Simulation summary

With HSE, we obtain for tetragonal Ba₄Ca₃Mg in P4/mmm a density of states within about 0.4 eV of the Fermi level of 1.119 states/eV per atom.